First-principles data

Pt₃AuBi₈ (space group No. 148); r²SCAN; bulk modulus 85 GPa
ordered Ga₀.₇₅Al₀.₂₅N (001) surface (space group No. 6); r²SCAN; surface energy 1.89 J/m²
Re₃N (space group No. 187); r²SCAN+rVV10, with independent particles; film's extinction coefficient k at 365 nm 2.67; film's refractive index n at 365 nm 4.40
TiSn₃O₈ (001) surface (space group No. 71); r²SCAN; surface energy 1.02 J/m²
Ag2ZnSiS4 (space group I-4); r²SCAN+rVV10; lattice thermal conductivity in its best direction at 300 K by the Boltzmann equation in r2SCAN 0.77 W/(m K)
Au3Zn (space group Cmce); r²SCAN; shear modulus 35 GPa; Young's modulus 96 GPa
NaSrInWO₆ (space group No. 216); HSE06; energy of formation -2.20 eV per atom
Sr₂CdAs₂ (021) surface (space group No. 36); r²SCAN (remark: may be polar); surface energy 0.77 J/m²
full-Heusler Fe₂VSi; r²SCAN+DMFT at 600 K with a fixed double counting; resistivity's change with a tenth of the assumed scattering rate 53 %
Ca2PCl (space group R-3m); r²SCAN; shear modulus 24.1 GPa; Young's modulus 59.9 GPa
RbPtAg (space group Pc); r²SCAN; net moment 0.00 μB per atom
Zr₂MoSi₂ (310) surface (space group No. 127); r²SCAN; work function 4.21 eV
Nb3Al3C (space group Fd-3m); r²SCAN; volume 14.7 Å³ per atom
hafnium indium carbide MAX phase (101̄0) surface; r²SCAN; work function 3.89 eV
MoPt (space group No. 51); r²SCAN; spin polarisation of the current, negative for the minority spin 0.00 %; lowest plasma frequency of any direction 3.56 eV; highest plasma frequency of any direction 6.31 eV; resistivity times mean free path 9.9 10⁻¹⁶ Ω m²; resistivity times mean free path, along the best axis 7.4 10⁻¹⁶ Ω m²; resistivity times mean free path, along the worst axis 18.7 10⁻¹⁶ Ω m²
CaIr4Si3 (space group P4/mmm); r²SCAN; plasma energy in r2SCAN 5.14 eV; resistivity at 300 K of a square wire 8 nm wide in r2SCAN 24.7 μΩ cm; phonon-limited resistivity at 77 K by Ziman's formula in r2SCAN 1.86 μΩ cm; Drude lifetime of the electrons at 300 K in r2SCAN 15.7 fs; rise of the phonon-limited resistivity with temperature at 300 K in r2SCAN 0.374 % per K; ratio of the highest to the lowest resistivity by direction in r2SCAN 1.22